Simulation summary

the reaction SiF2N(CH3)2* → SiFN(CH3)2* + F* on Co/Si-terminated CoSi(100) / optB88-vdW//rev-vdW-DF2 (remark: not checked against measurements) / reaction energy with each species adsorbed separately: 0.93 eV
amorphous InGaZnO4 (cooled at 3 K/ps), Zn atom (bonded to 5 O; 3.43 Å from the defect) at an O vacancy (charge 0; the missing O was bonded to 2 In and 1 Ga; nearest metals Ga at 1.6 Å, In at 1.8 Å, In at 2.4 Å, Ga at 3.3 Å and Zn at 3.4 Å) / r2SCAN (remark: not checked against measurements; a learned potential made the glass; with the core hole its sign may differ) / Zn 1s binding energy shift without final-state effects, relative to the Zn average in the defect-free film: 0.45 eV / Zn 1s binding energy shift in the initial-state approximation, relative to the same atom without the defect: 0.07 eV
amorphous SiO2 with a methylated surface, used as a model of SiOCH, having 2.8 Si-CH3 and 1.4 OH per square nanometer, reaction Ru(tmm)(CO)3 → Ru(tmm)(CO)2* + CO (Ru(tmm)(CO)3 = tricarbonyl(trimethylenemethane)ruthenium) at a full inhibitor layer of (dimethylamino)trimethylsilane (bound by SiMe3(NMe2) + H* → SiC3H9* + C2H7N; 0.7 per nm²), 1.45 nm² supercell / ωB97M-V//r²SCAN+rVV10 (remark: not checked against measurements; one patch of a glass that a learned potential made; the slab may have a lower form) / apparent activation energy relative to the separated reactants: 1.06 eV / transition-state energy relative to the adsorbed state: 1.63 eV / shift of the transition-state energy by the inhibitor, inhibited less uninhibited surface, each at its best site: -0.06 eV / ΔE, separated reactants → adsorbed products: 0.74 eV / ΔEr for non-interacting reactants going to non-interacting products: 0.98 eV
rock-salt MgO, Pb-for-Mg substitution (PbMg), charge-state-specific ground-state geometry / r2SCAN (remark: not checked against measurements) / isotropic elastic dipole in charge state +2 with the Fermi level at the VBM (positive for lattice expansion): 14.2 eV